Calculated properties

the AgCuAl<sub>2</sub>Se<sub>4</sub> (1 0 0) surface [I-42m] (5.6 Å film) was studied in DFT-r2SCAN, where its mean nearest-neighbour distance equals 2.317 Å, its separation of the film's two opposite outermost atomic planes equals 6.189 Å and its minimum interatomic distance equals 2.208 Å. Within DFT (LDA), a vanadium dopant on an indium site (4-fold site) in Pt<sub>3</sub>In<sub>7</sub> [Im-3m] (1 in 28) (remark: doubtful) is found to have a total spin magnetic moment of the cell of 3.004 Bohr magnetons. Within DFT (LDA), HfPtGa6 [R-3m] is found to have a near-Fermi-level density of states (DOS, window half-width ≈ 0.4 eV) of 0.296 states/eV per atom. Within BLYP, an arsenic dopant on a titanium site in Sn<sub>2</sub>TiO<sub>4</sub> [P4<sub>2</sub>/mbc] (1 in 4) (remark: doubtful: the k-mesh, or the interpolation on it, may be too coarse) is found to have a total spin magnetic moment of the cell of 0.496 Bohr magnetons and a maximum atom-resolved spin moment of 0.245 Bohr magnetons. the Pd<sub>8</sub>GaGe<sub>2</sub> (0 0 1) surface [Immm] (5.8 Å film) was studied in PET-MAD-S 1.6 (machine-learned potential), where its surface energy γ equals 1.35 J/m^2. Within PET-MAD-S 1.6 (machine-learned potential), a hafnium dopant on a tantalum site in TaW<sub>2</sub>Mo [P4/mmm] (1 in 8) is found to have a substitutional energy of 0.17 eV. RhPt<sub>3</sub> [R-3m] was studied in DFT-r2SCAN, where its near-Fermi-level density of states (DOS, window half-width ≈ 0.2 eV) equals 1.747 states/eV per atom and its mean carrier speed at the Fermi energy equals 3.710 10⁵ m/s. Pd<sub>2</sub>Cu<sub>3</sub>Ga<sub>8</sub> [Cmmm] was studied in optPBE-vdW (remark: doubtful: it includes the strain energy of another functional's geometry), where its enthalpy of formation equals -0.18 eV/atom. Neutral niobium on the tellurium site in LiNbTe<sub>2</sub> [P6<sub>3</sub>/mmc] (32-atom cell) was studied in DD-r2SCANH, where its calculated largest gap near E<sub>F</sub> equals 0.568 eV, its calculated energy gap between occupied and unoccupied states equals 0.568 eV, its total spin magnetic moment of the cell equals 1 Bohr magnetons and its maximum atom-resolved spin moment equals 0.582 Bohr magnetons. A neutral carbon interstitial in La<sub>2</sub>Rh<sub>3</sub>PtP<sub>4</sub> [C222] (30-atom cell) was studied in DFT-r2SCAN, where its largest displacement of a host atom equals 0.794 Å. Within DFT-r2SCAN, an aluminum dopant on a tin site in Mg<sub>2</sub>SnZnO<sub>4</sub> [Pm] (1 in 4) is found to have an a-axis lattice constant of 5.373 Å, a lattice parameter b of 3.347 Å, a lattice parameter c of 5.682 Å, an average distance from the impurity site to the 4 nearest atoms of 1.863 Å and a change in average atomic volume of -5.020 %. Lu substituting for Hf (8-fold site) in Hf5Si3 [P63/mcm] (1 in 20) was studied in DFT-r2SCAN, where its near-Fermi-level density of states (DOS, window half-width ≈ 0.4 eV) equals 0.454 states/eV per atom.